Simulation summary

DFT-PBEsol gives AsTaO4 in Cmmm an atomic volume of 12 Å³/atom.

DFT-r2SCAN gives Sn4Ge4SeTe7 in Cm (biaxially strained by -2.25% in the (100) plane) an atomic volume of 30 Å³/atom.

DFT (LDA) predicts that CsPbFBr2 in P4/mmm (-1.5% uniaxial strain along [110]) has an atomic volume of 32 Å³/atom.

PET-OMat-S (machine-learned potential) predicts that intermetallic Fe3Ni2 in I4/mmm has an atomic volume of 12 Å³/atom.